Q: What does hybrid DFT (HSE06) give for a neutral V-on-Si antisite (site 6 of 6) in V2Co3NiSi6 (space group R3m) (36-atom cell, from the pure elements) (remark: doubtful: it includes the strain energy of another functional's geometry)?
A: The energy of formation is 2.25 eV.

Q: What does DFT-PBEsol give for substitutional Ni on the Fe site (Ni_Fe) in Co7 Fe1 (space group Fm-3m, no. 225) (1 out of 4)?
A: The length of lattice vector a is 6.954 angstrom, the mean dopant–neighbour distance over the 12 closest atoms is 2.447 angstrom and the volumetric strain based on volume per atom is -0.267 %.

Q: What does DFT (r2SCAN) give for a (11-20) slab of Br6 Cr1 Cs2 Li1 (space group P-3m1, no. 164) (d_slab = 11.2 Å)?
A: The E_vac − E_VBM is 6.34 eV.

Task: estimate the PET-OMat-S (machine-learned potential) result for Au4In (space group I4/m).
Answer: G_VRH 14.65 GPa, VRH-averaged elastic modulus E 42.08 GPa, elastic stiffness constant C11 125.8 GPa, elastic stiffness constant C12 95.33 GPa, elastic stiffness constant C13 106.3 GPa and elastic stiffness constant C33 131.6 GPa